Computed values

Formula; System; Functional; Remark; ECN_av(Ti); Average Ti bond length [Å]; Average q_Bader(Ti) [e]; Average bond vector change in regions remote from the dopants [Å]
unsupported 6-cation-layer ZrO2 (101) slab cleaved from the tetragonal P42/nmc phase; indexed on a 3.6 × 3.6 × 5.2 Å cell, with 2 H2O taken up on each face, doped with 1 Ti for Zr per 45 Å² cell, dopants in the middle layers; r²SCAN+rVV10; not checked against measurements; 4.2; 1.904; 2.32; 0.02